First-principles data

At the MACE-MPA-0 (machine-learned potential) level, tetragonal Hf<sub>2</sub>MoCo<sub>6</sub>Al<sub>3</sub> (space group P4/mmm, no. 123) (remark: doubtful: it relaxed to a cell whose proportions differ from the given one's by over 8%) shows an elastic constant C44 of 88.13 GPa, a Poisson's ratio (Hill average) of 0.326, a longitudinal speed of sound in a polycrystal of 5.576 km/s, a transverse speed of sound in a polycrystal of 2.835 km/s and an elastic Debye temperature of 399.6 K.